{"formula": "cubic intermetallic Mg3Ta2Al18", "sg": "#227", "xc": "DFT (r2SCAN)", "reflectance (450 nm) [%]": 68, "reflectance (550 nm) [%]": 66, "reflectance (633 nm) [%]": 68, "reflectance (650 nm) [%]": 68}